Calculated properties

MoTi7C4 [R3m], neutral vacancy on the Ti sublattice (site 2 of 3), 24-atom cell | LDA | near-Fermi-level density of states (DOS, window half-width ≈ 0.4 eV): 0.607 states/eV per atom
Mg2Sc3Ag [P4/mmm], neutral H interstitial, 24-atom cell | OFR2 | near-Fermi-level density of states (DOS, window half-width ≈ 0.4 eV): 0.939 states/eV per atom
Pt2TiS2Se4 [P-3m1] | r²SCAN+SOC | near-Fermi-level density of states (DOS, window half-width ≈ 0.4 eV): 0.302 states/eV per atom
Al2Mo4WTa [R-3m] | PBEsol | near-Fermi-level density of states (DOS, window half-width ≈ 0.4 eV): 0.924 states/eV per atom
Y5Pd4Ga [P4/mmm], neutral B interstitial, 40-atom cell | r2SCAN | near-Fermi-level density of states (DOS, window half-width ≈ 0.4 eV): 0.554 states/eV per atom
SnPdRhHf [F-43m], neutral vacancy on the Hf sublattice, 32-atom cell | PBEsol | near-Fermi-level density of states (DOS, window half-width ≈ 0.4 eV): 0.606 states/eV per atom
L12 Ni3Ge, Ga atom occupying a Ge lattice site, 1 in 8 | r2SCAN | near-Fermi-level density of states (DOS, window half-width ≈ 0.4 eV): 0.705 states/eV per atom
PdMo2Hf3 [Cmmm] | PBEsol | near-Fermi-level density of states (DOS, window half-width ≈ 0.4 eV): 0.983 states/eV per atom
AlGa4Zn3Ca2 [P-4m2], neutral interstitial Ca, 30-atom cell | HSE06 | near-Fermi-level density of states (DOS, window half-width ≈ 0.4 eV): 0.197 states/eV per atom
Pt2La7Te2 [Imm2], Sr atom occupying a La lattice site (3-fold site), 1 in 21 | PBEsol | near-Fermi-level density of states (DOS, window half-width ≈ 0.4 eV): 1.080 states/eV per atom
MoW2NbS8 [Imm2], Ga atom occupying a W lattice site, 1 in 4 | rev-vdW-DF2 | near-Fermi-level density of states (DOS, window half-width ≈ 0.4 eV): 0.519 states/eV per atom
CoRuSc4 [I422], neutral Sc-on-Co antisite defect, 24-atom cell | r2SCAN | near-Fermi-level density of states (DOS, window half-width ≈ 0.4 eV): 1.014 states/eV per atom
ZrIrIn5 [P4/mmm], neutral In vacancy (12-fold site), 28-atom cell | PBEsol | near-Fermi-level density of states (DOS, window half-width ≈ 0.4 eV): 0.408 states/eV per atom
Bi2Te3-type indium(III) telluride, Mg atom occupying an In lattice site, 1 in 14 | HSE06+D3(BJ) | near-Fermi-level density of states (DOS, window half-width ≈ 0.4 eV): 0.214 states/eV per atom
Pd3Te4 [I41/amd] | TM | near-Fermi-level density of states (DOS, window half-width ≈ 0.4 eV): 0.564 states/eV per atom
AlGa4AsSb4 [R3m], Ge atom occupying a Ga lattice site (site 4 of 4), 25% Ge | PBEsol | near-Fermi-level density of states (DOS, window half-width ≈ 0.4 eV): 0.229 states/eV per atom
Ti2Ba2O5 [P4/mmm], neutral vacancy on the Ba sublattice (8-fold site), 36-atom cell | LDA | near-Fermi-level density of states (DOS, window half-width ≈ 0.4 eV): 0.395 states/eV per atom
SnGe4Si9 [R3m], neutral vacancy on the Si sublattice (site 3 of 9), 42-atom cell | GFN1-xTB (tight binding) (remark: doubtful: a label or description may not fit the structure that was computed) | near-Fermi-level density of states (DOS, window half-width ≈ 0.4 eV): 0.219 states/eV per atom
AuPtCa2 [P4/mmm], In atom occupying an Au lattice site, 1 in 8 | HSE06 | near-Fermi-level density of states (DOS, window half-width ≈ 0.4 eV): 0.358 states/eV per atom
Zn2PdMg5 [Fmmm] | v2-sregTM | near-Fermi-level density of states (DOS, window half-width ≈ 0.4 eV): 0.313 states/eV per atom
Nb2Zr3N5 [C2/m], neutral H interstitial, 30-atom cell | r2SCAN | near-Fermi-level density of states (DOS, window half-width ≈ 0.4 eV): 0.288 states/eV per atom
Ni2LiSi [Fm-3m], Sb atom occupying a Si lattice site, 1 in 8 | AM05 | near-Fermi-level density of states (DOS, window half-width ≈ 0.4 eV): 0.550 states/eV per atom
MgLa2Y [P4mm] | LDA | near-Fermi-level density of states (DOS, window half-width ≈ 0.4 eV): 1.340 states/eV per atom
Mo10Si5P [C2], neutral vacancy on the Si sublattice (next to 8 Mo and 2 P), 32-atom cell | r²SCAN+SOC | near-Fermi-level density of states (DOS, window half-width ≈ 0.4 eV): 0.643 states/eV per atom
Rh5Ir4 [I4/mmm], neutral Rh-on-Ir antisite defect, 27-atom cell | SCAN+rVV10 | near-Fermi-level density of states (DOS, window half-width ≈ 0.4 eV): 1.063 states/eV per atom
niobium digermanide [P3212] | MS1 | near-Fermi-level density of states (DOS, window half-width ≈ 0.4 eV): 0.348 states/eV per atom
Ni3CoGe2Si2 [Amm2], neutral H interstitial, 32-atom cell | AM05 | near-Fermi-level density of states (DOS, window half-width ≈ 0.4 eV): 0.243 states/eV per atom
Ir4NbLa2Ge3 [P-4m2], neutral vacancy on the La sublattice, 30-atom cell | PBEsol | near-Fermi-level density of states (DOS, window half-width ≈ 0.4 eV): 0.620 states/eV per atom
MoNbS2Se2 [Imm2] | rVV10 | near-Fermi-level density of states (DOS, window half-width ≈ 0.4 eV): 0.405 states/eV per atom
Ga2Cu3Y [P63/mmc], Si atom occupying a Ga lattice site, 1 in 12 | r²SCAN+D3(BJ)-ATM | near-Fermi-level density of states (DOS, window half-width ≈ 0.4 eV): 0.388 states/eV per atom
Ta2TiB4 [Immm] | AM05 | near-Fermi-level density of states (DOS, window half-width ≈ 0.4 eV): 0.191 states/eV per atom
Ir2TaZrSi2 [P21/m], Al atom occupying a Si lattice site (9-fold site), 1 in 8 | MS0 | near-Fermi-level density of states (DOS, window half-width ≈ 0.4 eV): 0.483 states/eV per atom